Calculated properties

With r2SCAN+rVV10, we obtain for neutral V_In (next to 4 P) in monoclinic ordered In₀.₄Al₀.₆P₀.₄Sb₀.₆ in Cm, No. 8 (30-atom cell) (remark: doubtful: the moment doesn't fit the electron count, so bands are partly filled on this k-mesh) a net spin magnetization integrated over the cell of 1.222 μ_B and a maximum site-projected spin moment of 0.297 μ_B.